crystal	symmetry	system	theory	result
LuTaC2	R-3m	-	DFT-PBEsol	G 179 GPa; Young modulus 429 GPa
WC-type tungsten mononitride	-	(10-12) facet	DFT-PBEsol	E_surf 1.6 J/m2